Computed values

DFT (LDA) gives ordered TiSi0.5Ge0.5 [C2/m, monoclinic] an average DOS within approximately ±0.2 eV of the Fermi level of 0.512 states/eV per atom, an avg. Fermi velocity v_F of 3.521 10⁵ m/s, a Hill shear modulus of 62.29 GPa, an isotropic Young's modulus in the Voigt–Reuss–Hill (VRH) scheme of 162.6 GPa, a ν_H of 0.305 and a polycrystalline longitudinal sound velocity of 6.295 km s⁻¹. DFT (LDA) gives the (100) facet of NiCu5 intermetallic [C2/m, monoclinic] (slab thickness = 6.1 Å) an average DOS within approximately ±0.2 eV of the Fermi level of 0.442 states/eV per atom. revPBE gives a (110) film of MoNi (about 11 Å thick ({100} on the underlying cubic axes)) an average DOS within approximately ±0.2 eV of the Fermi level of 1.014 states/eV per atom. DFT (PBE) predicts that tetragonal ZrAl3 has an average DOS within approximately ±0.2 eV of the Fermi level of 0.269 states/eV per atom.